First-principles data

Q: What does r²SCAN + spin-orbit coupling give for Ti₂NiTe₄ [C2/m, No. 12]?
A: The orbital moment per Ni atom for M ∥ [0.54 0 1] is 0.060 Bohr magnetons, the orbital moment per Ti atom for M ∥ [0.54 0 1] is -0.002 Bohr magnetons, the orbital moment per Ni atom for M ∥ [−0.32 0 1] is 0.035 Bohr magnetons and the orbital moment per Ti atom for M ∥ [−0.32 0 1] is -0.004 Bohr magnetons.

Task: estimate the r²SCAN + spin-orbit coupling result for Nb2Fe3Ru [P63/mmc].
Answer: orbital magnetic moment of niobium with spins along c 0.003 Bohr magnetons, orbital magnetic moment of iron with spins along c 0.053 Bohr magnetons and orbital moment μL of Nb for spins parallel to the a axis 0.001 Bohr magnetons

Task: estimate the r²SCAN + spin-orbit coupling result for MnCr₄V₅ [P4/mmm, No. 123].
Answer: orbital magnetic moment of manganese with spins along c 0.011 Bohr magnetons and orbital moment μL of Mn for spins parallel to the a axis 0.011 Bohr magnetons

Task: estimate the r²SCAN + spin-orbit coupling result for VScMgO₄ [C2/m, No. 12].
Answer: orbital magnetic moment of vanadium with spins along the b axis -0.036 Bohr magnetons and orbital moment per V atom for M ∥ [1 0 −0.56] -0.033 Bohr magnetons

Task: estimate the r²SCAN + spin-orbit coupling result for InCo₂Y₃ [P4/mmm, No. 123].
Answer: orbital magnetic moment of indium with spins along c -0.003 Bohr magnetons and orbital moment μL of In for spins parallel to the a axis -0.002 Bohr magnetons

Task: estimate the r²SCAN + spin-orbit coupling result for CoFe₂Cr [P4/mmm, No. 123].
Answer: orbital magnetic moment of chromium with spins along c -0.004 Bohr magnetons, orbital magnetic moment of iron with spins along c 0.054 Bohr magnetons and orbital moment μL of Fe for spins parallel to the a axis 0.050 Bohr magnetons

Q: What does r²SCAN + spin-orbit coupling give for Ta2VMn [P4/mmm]?
A: The orbital magnetic moment of vanadium with spins along c is -0.088 Bohr magnetons and the orbital moment μL of V for spins parallel to the a axis is -0.079 Bohr magnetons.

Q: What does r²SCAN + spin-orbit coupling give for K₂FeF₅·H₂O [C2/c, No. 15]?
A: The orbital magnetic moment of iron with spins along the b axis is 0.012 Bohr magnetons and the orbital moment per Fe atom for M ∥ [−0.40 0 1] is 0.012 Bohr magnetons.

Task: estimate the r²SCAN + spin-orbit coupling result for Ta₂GdK₂RbO₈ [P3̄m1, No. 164].
Answer: orbital magnetic moment of gadolinium with spins along c 0.015 Bohr magnetons and orbital moment μL of Gd for spins parallel to the a axis 0.016 Bohr magnetons

Q: What does r²SCAN + spin-orbit coupling give for V₂CrFrO₇ [P2/c, No. 13]?
A: The orbital magnetic moment of chromium with spins along c is -0.025 Bohr magnetons, the orbital magnetic moment of vanadium with spins along c is -0.001 Bohr magnetons, the orbital moment per Cr atom for M ∥ [1 0 0.23] is -0.025 Bohr magnetons and the orbital moment per V atom for M ∥ [1 0 0.23] is -0.002 Bohr magnetons.

Task: estimate the r²SCAN + spin-orbit coupling result for TcHfSr₂O₆ [Fm3̄m, No. 225].
Answer: orbital magnetic moment of technetium with spins along c -0.046 Bohr magnetons, orbital magnetic moment of oxygen with spins along c 0.003 Bohr magnetons, orbital moment μL of Tc for spins parallel to the a axis -0.045 Bohr magnetons and orbital moment μL of O for spins parallel to the a axis 0.002 Bohr magnetons

Q: What does r²SCAN + spin-orbit coupling give for Co₆Fe [R3̄, No. 148]?
A: The orbital magnetic moment of iron with spins along c is 0.051 Bohr magnetons and the orbital moment μL of Fe for spins parallel to the a axis is 0.052 Bohr magnetons.

Q: What does r²SCAN + spin-orbit coupling give for Au₂FeZr₆ [P6̄2m, No. 189]?
A: The orbital magnetic moment of iron with spins along c is 0.018 Bohr magnetons and the orbital moment μL of Fe for spins parallel to the a axis is 0.030 Bohr magnetons.

Task: estimate the r²SCAN + spin-orbit coupling result for FeNi₃Te₄ [P4̄3m, No. 215].
Answer: orbital moment μL of Ni for spins parallel to the a axis 0.042 Bohr magnetons, orbital moment μL of Te for spins parallel to the a axis 0.008 Bohr magnetons, orbital magnetic moment of nickel with spins along the b axis 0.039 Bohr magnetons and orbital magnetic moment of tellurium with spins along the b axis 0.006 Bohr magnetons

Task: estimate the r²SCAN + spin-orbit coupling result for Fe₁₇Th₂ [R3̄m, No. 166].
Answer: orbital magnetic moment of thorium with spins along c -0.066 Bohr magnetons and orbital moment μL of Th for spins parallel to the a axis -0.069 Bohr magnetons

Task: estimate the r²SCAN + spin-orbit coupling result for La5Fe2Au [I4/mcm].
Answer: orbital magnetic moment of iron with spins along c 0.048 Bohr magnetons and orbital moment μL of Fe for spins parallel to the a axis 0.040 Bohr magnetons

Task: estimate the r²SCAN + spin-orbit coupling result for NiPt5 [Cmmm].
Answer: orbital moment per Ni atom for M ∥ [−0.08 1 0] 0.019 Bohr magnetons and orbital moment per Ni atom for M ∥ [1 0.01 0] 0.020 Bohr magnetons

Q: What does r²SCAN + spin-orbit coupling give for MnZr₃Sc₃Sb₂ [P6̄2m, No. 189]?
A: The orbital magnetic moment of scandium with spins along c is -0.006 Bohr magnetons, the orbital magnetic moment of manganese with spins along c is 0.012 Bohr magnetons, the orbital moment μL of Sc for spins parallel to the a axis is -0.007 Bohr magnetons and the orbital moment μL of Mn for spins parallel to the a axis is 0.006 Bohr magnetons.

Q: What does r²SCAN + spin-orbit coupling give for GaIrCoY₂ [Imm2, No. 44]?
A: The orbital magnetic moment of iridium with spins along the b axis is 0.026 Bohr magnetons and the orbital magnetic moment of iridium with spins along c is 0.019 Bohr magnetons.

Q: What does r²SCAN + spin-orbit coupling give for TlGdSe₂O₈ [P3̄m1, No. 164]?
A: The orbital magnetic moment of gadolinium with spins along c is 0.016 Bohr magnetons and the orbital moment μL of Gd for spins parallel to the a axis is 0.016 Bohr magnetons.

Task: estimate the r²SCAN + spin-orbit coupling result for CuPt₂Ni₇ [P1̄, No. 2].
Answer: orbital moment per Pt atom for M ∥ [0.15 1 −0.39] 0.076 Bohr magnetons, orbital moment per Cu atom for M ∥ [0.15 1 −0.39] -0.008 Bohr magnetons, orbital moment per Pt atom for M ∥ [1 −0.11 −0.02] 0.075 Bohr magnetons and orbital moment per Cu atom for M ∥ [1 −0.11 −0.02] 0.003 Bohr magnetons

Task: estimate the r²SCAN + spin-orbit coupling result for Fe2Ni2Cu [C2/m].
Answer: Fe orbital moment for magnetization along [103] 0.060 Bohr magnetons, Ni orbital moment for magnetization along [103] 0.060 Bohr magnetons, Cu orbital moment for magnetization along [103] 0.004 Bohr magnetons and orbital magnetic moment of iron with spins along the b axis 0.052 Bohr magnetons

Task: estimate the r²SCAN + spin-orbit coupling result for Co₂HfP₂ [I4/mmm, No. 139].
Answer: orbital moment μL of Co for spins parallel to the a axis 0.022 Bohr magnetons

Task: estimate the r²SCAN + spin-orbit coupling result for GaNi₆Cr [P4/mmm, No. 123].
Answer: orbital magnetic moment of chromium with spins along c -0.002 Bohr magnetons and orbital moment μL of Cr for spins parallel to the a axis 0.002 Bohr magnetons